| Crystal | Space group | Case | Method | Result |
|---|---|---|---|---|
| ordered As2Te1.5Se1.5 | R3m, #160 | - | AMSET without the carriers' screening of phonons (r2SCAN's bands fitted to HSE06's, with spin-orbit coupling) | p-type carrier mobility at 600 K computed with AMSET 15 cm²/Vs; thermoelectric power from AMSET for 10¹⁹ holes/cm³ at 600 K 438 uV/K; second-best-axis μ_p at 600 K computed with AMSET 19 cm²/Vs; Fröhlich scattering rate for holes in the pristine material at 600 K 134.8 per ps; relative contribution of polar optical phonons to hole scattering in the pure crystal at 600 K 84 %; ratio of the maximum p-type power factor along the best axis to the worst-axis power factor at the same carrier concentration (AMSET, 600 K) 3.4 |
| HgCd2Se2S | Cmc2_1, #36 | - | AMSET without the carriers' screening of phonons (r2SCAN's bands fitted to HSE06's, with spin-orbit coupling) | p-type carrier mobility at 600 K computed with AMSET 7 cm²/Vs; maximum p-type power factor at 600 K from AMSET 9.1 μW/(cm K²); thermoelectric power from AMSET for 10¹⁹ holes/cm³ at 600 K 416 uV/K; peak p-type ZT at 600 K with an assumed lattice thermal conductivity 0.31; second-best-axis μ_p at 600 K computed with AMSET 7 cm²/Vs; Fröhlich scattering rate for holes in the pristine material at 600 K 234.9 per ps |
| CdInSbTe | Pca21 | temperature: 600, bands: hse06, carriers: holes, doping: 19 | AMSET without the carriers' screening of phonons (r2SCAN's bands fitted to HSE06's, with spin-orbit coupling) | p-type carrier mobility at 600 K computed with AMSET 39 cm²/Vs; second-best-axis μ_p at 600 K computed with AMSET 38 cm²/Vs; relative contribution of polar optical phonons to hole scattering in the pure crystal at 600 K 92 %; Fröhlich scattering rate for holes in the pristine material at 600 K 69.7 per ps; hole drift mobility μ computed using AMSET at a carrier density of 10¹⁹ cm⁻³ and 600 K 33 cm²/Vs; AMSET-predicted p-type electrical conductivity at a carrier density of 10¹⁹ cm⁻³ and T = 600 K 52 S/cm |
| Cu2ZnSiTe2S2 | C2 | - | AMSET without the carriers' screening of phonons (r2SCAN's bands fitted to HSE06's, with spin-orbit coupling) | p-type carrier mobility at 600 K computed with AMSET 27 cm²/Vs; maximum p-type power factor at 600 K from AMSET 26.0 μW/(cm K²); thermoelectric power from AMSET for 10¹⁹ holes/cm³ at 600 K 421 uV/K; peak p-type ZT at 600 K with an assumed lattice thermal conductivity 0.69; second-best-axis μ_p at 600 K computed with AMSET 30 cm²/Vs; Fröhlich scattering rate for holes in the pristine material at 600 K 76.3 per ps |
| Ba3In2P4 | C2/c, #15 | - | AMSET without the carriers' screening of phonons (r2SCAN's bands fitted to HSE06's, with spin-orbit coupling) | p-type carrier mobility at 600 K computed with AMSET 12 cm²/Vs; maximum p-type power factor at 600 K from AMSET 3.5 μW/(cm K²); thermoelectric power from AMSET for 10¹⁹ holes/cm³ at 600 K 328 uV/K; peak p-type ZT at 600 K with an assumed lattice thermal conductivity 0.18; second-best-axis μ_p at 600 K computed with AMSET 7 cm²/Vs; Fröhlich scattering rate for holes in the pristine material at 600 K 217.3 per ps |